Calculated properties

Within MS0, a neutral Rb vacancy in RbKCd2As2 [P-3m1] (24-atom cell, from the pure elements) is found to have a formation energy E_f of 2.0 eV.

The (110) surface of Pd8AuIn2 [C2/m] (7.7 Å film) was studied in r²SCAN+SOC, where its work function equals 4.6 eV.

A neutral Zr-site vacancy (site 2 of 2) in Zr2Ti2CrN5 [R3m, rhombohedral] (supercell of 40 atoms) was studied in r²SCAN, where its average nearest-neighbor outward relaxation at the defect site equals 0.072 angstrom and its largest atomic shift in the host crystal equals 0.093 angstrom.

Within PBEsol, a (010) film of Sr2Zn3O5 (about 8 Å thick (on the ordered crystal's own axes)) is found to have an ionization potential (IP) of 4.4 eV.

Within HSE06, the (001) surface of WSTe [F-43m] (15.2 Å film) (remark: doubtful: it includes the strain energy of another functional's geometry) is found to have a surface energy of 0.4 J m⁻².

WMoC [P-3m1, trigonal] was studied in MACE-MPA-0 (machine-learned potential), where its B_0 equals 268 GPa.

Gd2S3 [Pnma, orthorhombic] was studied in PBEsol, where its net spin moment equals 2.8 μB per atom.

VRhMn2Se8 [P-1, triclinic] was studied in rev-vdW-DF2, where its net spin moment equals 0.5 μB per atom.

Within HSE06, the (100) face of V5W2Cr [I4/mmm, tetragonal] (thickness t = 10.6 Å) is found to have an average DOS within approximately ±0.2 eV of the Fermi level of 0.813 states/eV per atom.

Within SCAN, In3Ga2AlN3As3 [Cm] (remark: doubtful: it includes the strain energy of another functional's geometry) is found to have a ΔE_f of -0.2 eV/atom.

Within r²SCAN, the (11-20) surface of wurtzite MgS [P63mc] (18.1 Å film) is found to have a surface energy of 0.6 J m⁻².

Within r²SCAN, the (110) face of Y2TeSe [P4mm, tetragonal] (thickness t = 5.8 Å) is found to have a surface energy of 0.4 J m⁻².